Computed values

Formula, Space group, Theory, Result
Ca5Po4Se, Immm, r²SCAN+rVV10, cell volume per atom 33 Å³/atom
K2InAsCl6, R3, r²SCAN+rVV10, calculated band gap 1.2 eV
LaNiIrAl5, Imm2, r2SCAN, imaginary part of the interband dielectric function at 3 eV 13; imaginary part of the interband dielectric function at 5 eV 9.1
Ta2V3Fe, R-3m, r2SCAN, "ω_p 2.82 eV; RMS Fermi velocity 2.36 ×10⁵ m/s; λ × ρ_0 15.7 ×10⁻¹⁶ Ω m²; ω_p,min 2.16 eV; maximum Drude plasma frequency 3.10 eV; ρλ product along the best axis 13.4 ×10⁻¹⁶ Ω m²"
CuUI6, No. 5, r²SCAN+U+rVV10, heat of formation -0.8 eV/atom
Sc6Ni5Al, No. 65, r2SCAN, σ_abs/V for a small spherical nanoparticle in water at λ = 400–700 nm 17 μm²/μm³; σ_abs/V for a small spherical nanoparticle in water at λ = 700–1350 nm 11 μm²/μm³
LiTlNpCl5, No. 15, HSE06, calculated smallest direct gap 3.80 eV
LaAu2Ge2, P4/nmm, r2SCAN, unscreened free-electron (Drude) plasma energy 4.40 eV; lowest unscreened intraband plasma energy over electric-field directions 3.43 eV; lowest bulk plasmon energy 12.86 eV; solar-weighted absorptance of an optically thick sample 41 %; T_vis of a 10 nm film 21 %; width of the photon-energy range with hyperbolic dispersion 0.00 eV